Computed values

[GGA-PBEsol] InTe, 2D slab: electron affinity = 3.81 eV
[GGA-PBEsol] BrINbO, 2D slab, biaxially strained in plane by -1.5%: electron affinity = 4.55 eV
[r²SCAN] GaN, 2D slab: electron affinity = 2.83 eV
[GGA-PBE] Sb2Se3, 2D slab: electron affinity = 4.96 eV
[r²SCAN+rVV10] CaI8Pb3, 2D slab, biaxially strained in plane by +3%: electron affinity = 3.72 eV
[GGA-PBE] WMo3S8, sheet, +4.5% uniaxial strain along a shortest lattice vector: electron affinity = 4.47 eV
[HSE] WS2, sheet: electron affinity = 3.56 eV
[r²SCAN] PtSe2Te2Ti, 2D slab, ε = +4% along the shortest lattice translation, zero transverse strain (remark: doubtful): electron affinity = 4.51 eV
[RPBE] SnTe, sheet, +1.5% uniaxial strain in its plane, at right angles to a shortest lattice vector, other dimensions held (remark: doubtful: the k-points may have missed a band edge, or a crossing of bands): electron affinity = 3.22 eV
[GGA-PBE] Bi4Se3Te3, 2D slab: electron affinity = 4.78 eV
[GGA-PBE] Sb2SeTe2, 2D slab: electron affinity = 4.41 eV
[PBEsol+D3(BJ)] SnGeSb4Se8, sheet (remark: doubtful): electron affinity = 5.26 eV